Calculated properties

PBEsol predicts that orthorhombic lithium tellurate [Cmcm] has an enthalpy of formation of -1.47 eV atom⁻¹.
PBEsol gives B2 MgAu an enthalpy of formation of -0.60 eV atom⁻¹.
r2SCAN+D3(BJ) gives a 2D form of rhombohedral SnCdS2 [R3m] (1 monolayer) an enthalpy of formation of -0.38 eV atom⁻¹.
Measurements on Ni3Sn2 (NiAs type, P63/mmc) find a formation enthalpy of -46.05 kcal/mol, or -0.3994 eV/atom (298 K). MACE-MPA-0 (machine-learned potential) gives Ni3Sn2 [Pnma] an enthalpy of formation of -0.26 eV atom⁻¹.
r2SCAN predicts that orthorhombic Ti2CO6 [C222] has an enthalpy of formation of -2.48 eV atom⁻¹.
PET-OMat-S (machine-learned potential) gives orthorhombic NiHfGe2 [Pmn21] an enthalpy of formation of -0.36 eV atom⁻¹.
SevenNet-0 (machine-learned potential) gives SnPb2GeSe2S2 [Pm] an enthalpy of formation of -0.45 eV atom⁻¹.
In the lab, Nb2C (phase not stated) shows a formation enthalpy of -186.3 kJ/mol (298 K). PBEsol predicts that Nb2C [P-3m1] has an enthalpy of formation of -0.55 eV atom⁻¹.